lone zirconium adatom on suspended monolayer graphene with a single C vacancy whose 3 bordering atoms are all nitrogen substitutionals, at its landing site by r2SCAN+rVV10 (remark: the spin state depends on the k-mesh) -> Hirshfeld spin moment of Zr 0.62 Bohr magnetons, spin moment of the whole cell (N↑ − N↓) 1 Bohr magnetons